Computed values

cubic Rh (Fm-3m, No. 225) (relaxed (111)[11-2] shear, constant hydrostatic P = 8 GPa, stress and strain measured from the pressurized state) was studied in RPBE, where its shear force per unit deformed area at 1.4% shear strain equals 1.93 GPa, its shear force per unit deformed area at 3.5% shear strain equals 4.65 GPa, its shear force per unit deformed area at 7% shear strain equals 8.49 GPa, its shear force per unit deformed area at 10.5% shear strain equals 11.2 GPa, its shear force per unit deformed area at 12.2% shear strain equals 12.0 GPa and its shear force per unit deformed area at 14% shear strain equals 12.4 GPa.
An ordered alloy with nitrogen at a site fraction x = 1/16 on the carbon sublattice of C (Fd-3m, No. 227) (neutral C15N supercell, space group R3m, (111)[11-2] shear, all other stress components relaxed) was studied in PBEsol (remark: may be of another magnetic state; the cell distorts with no load, and only one orientation of that was followed), where its shear force per unit deformed area at 8.3% shear strain equals 28.1 GPa.